## Mg1 Rh1 Zn1 Zr1 [F-43m, #216]
r2SCAN meta-GGA results
bulk modulus K: 123 GPa

## Ca3 Cu3 Mg1 [Cmcm, #63]
r2SCAN meta-GGA results
bulk modulus K: 42 GPa

## Ca4MgAg [P4/mmm]
r2SCAN meta-GGA results
bulk modulus K: 25 GPa

## BaSrCuO3 [C2/m]
r2SCAN meta-GGA results
bulk modulus K: 99 GPa

## Co2 Hf1 Ir2 Ti1 Zn2 [P-4m2, #115]
r2SCAN meta-GGA results
bulk modulus K: 185 GPa

## Y2PdSn4 [Amm2]
r2SCAN meta-GGA results
bulk modulus K: 72 GPa

## hafnium(IV) nitride (Hf3N4) [C2/m, #12]
r2SCAN meta-GGA results
bulk modulus K: 208 GPa
experiment: Hf3N4 (phase not stated): bulk modulus 227 GPa

## Ba1 P2 V2 [I4/mmm, #139]
r2SCAN meta-GGA results
bulk modulus K: 73 GPa

## Ba3In2Ge2 [Immm]
r2SCAN meta-GGA results
bulk modulus K: 34 GPa

## As1 Ni1 O6 Pt2 [C2/c, #15]
r²SCAN+U results
bulk modulus K: 165 GPa

## Ag1 Sb1 Sn2 Te4 [P2/m, #10]
r²SCAN+rVV10 results
bulk modulus K: 52 GPa

## Bi4 Nb5 [I4/m, #87]
r2SCAN meta-GGA results
bulk modulus K: 83 GPa